Computed values

Formula	Symmetry	Case	Theory	Remark	Result
rhombohedral ordered Cd0.4Zn0.6S0.4Se0.6	R3m	-	PET-OMAD-S (machine-learned potential)	-	frequency of the lowest Γ-point optical mode (negative values denote imaginary frequencies) 30.84 cm⁻¹
rhombohedral AlInCd3O6	R3m	neutral H interstitial, 33-atom cell	r²SCAN	-	displacement d_max of the most displaced host atom 0.352 angstrom
rhombohedral ordered Cd0.4Zn0.6S0.2Te0.8	R3m	-	GGA-PBEsol	-	ΔEf -0.40 eV/atom
tetragonal Ag8Cr(001) slab	I4/mmm	8.1 Å film	HSE	-	maximum atom-resolved spin moment 4.411 Bohr magnetons
monoclinic Zn7Ir5Sr	C2	neutral Ir on the Zn site (next to 4 Ir and 6 Zn), 26-atom cell, from the pure elements	GGA-PBEsol	-	formation energy E_f 1.43 eV
Ga3AlPSb3	P3m1	(11-20) surface, 4.2 Å film	LDA	doubtful: it includes the strain energy of another functional's geometry	γ_surf 0.56 J m⁻²
tetragonal Zr2N2O	I4/mmm	-	r²SCAN	doubtful	me* 0.37 m_0
monoclinic Nb2Te3(010) slab	P21/m	7.2 Å film	GGA-PBEsol	-	density of states within about 0.2 eV of the Fermi energy 0.519 states/eV per atom
monoclinic ordered Au2Zn0.5Cd0.5SiSe4	Pm	-	r²SCAN	-	mixing energy relative to Au2CdSiSe4 and Au2ZnSiSe4 in the Pmn21 structure 1.358 meV/atom
cubic Co2MnTa	Fm-3m	-	vdW-DF-C09	-	magnetization M 1.44 Bohr magnetons per atom
monoclinic ZrHf6N7	C2/m	-	HSE	-	density of states within about 0.4 eV of the Fermi energy 0.268 states/eV per atom
Sc3Se	Cmcm	(001) surface, 4.2 Å film	r²SCAN	-	density of states within about 0.2 eV of the Fermi energy 1.444 states/eV per atom
cubic NiCdCs2F6	Fm-3m	neutral F interstitial, 30-atom cell, from the pure elements	HSE	not the ground state; doubtful: it includes the strain energy of another functional's geometry	formation energy E_f 1.90 eV
rhombohedral InHf6N	R-3	-	PET-OMat-S (machine-learned potential)	-	ΔEf -0.50 eV/atom
monoclinic VTaHfSi6	P2	substitutional As impurity at the Si site (next to 1 Hf, 5 Si, 1 Ta and 3 V), 1 in 24	OFR2	-	density of states within about 0.4 eV of the Fermi energy 0.300 states/eV per atom
monoclinic AlCu2Ag	Pm	substitutional Au impurity at the Ag site (next to 2 Ag, 5 Al and 5 Cu), 25% Au	r²SCAN	-	a-axis length 4.375 angstrom; unit-cell parameter b 2.898 angstrom; unit-cell parameter c 9.129 angstrom; average of the 12 shortest interatomic distances from the doping site 2.746 angstrom; ΔV/V (per-atom volumes) 0.015 %